* amorphous indium gallium zinc oxide with an atomic ratio of In:Ga:Zn = 3:1:1, O atom (of those within 4 Å) whose 1s level changes most at an O vacancy holding one H (charge -1; with two electrons trapped on metals): r²SCAN (remark: such values missed their lab check; a learned potential made the glass; most sites may ionize in a larger cell; some sites include a lasting rearrangement of the glass; most sites are probably less stable than at charge +1) size of the quadrupole coupling C_Q of ¹⁷O (mean over 9 sites) 3.61 MHz, size of the quadrupole coupling C_Q of ¹⁷O (lowest of 9 sites) 1.90 MHz, size of the quadrupole coupling C_Q of ¹⁷O (highest of 9 sites) 5.26 MHz, scatter (1σ) of the size of the quadrupole coupling C_Q of ¹⁷O (over 9 sites) 1.17 MHz
* a-InGaZnO₄ at a low density of 5.24 g/cm³, hydroxyl's O at interstitial H (charge +1): HSE06 on r²SCAN geometries (remark: such values missed their lab check; a learned potential made the glass; some sites aren't minima in HSE06; some sites include a lasting rearrangement of the glass) size of the quadrupole coupling C_Q of ¹⁷O (mean over the 6 sites where it's bonded to 2 In and 1 Zn) 5.74 MHz, size of the quadrupole coupling C_Q of ¹⁷O (mean over the 3 sites where it's bonded to 1 In and 1 Ga) 6.66 MHz, size of the quadrupole coupling C_Q of ¹⁷O (mean over the 3 sites where it's bonded to 1 In, 1 Ga and 1 Zn) 5.81 MHz, size of the quadrupole coupling C_Q of ¹⁷O (mean over the 3 sites where it's bonded to 1 In and 2 Zn) 6.25 MHz